Simulation summary

| compound | system | functional | remark | molecular E_ads, negative for exothermic adsorption [eV] |
|---|---|---|---|---|
| a-SiO₂ slab with 4.1 surface OH per nm² | 1,3-diisopropylimidazol-2-ylidene adsorbed, 1.45 nm² surface unit cell | ωB97M-V//r²SCAN+rVV10 | not checked against measurements; one patch of a glass that a learned potential made; the slab has a lower form | -1.66 |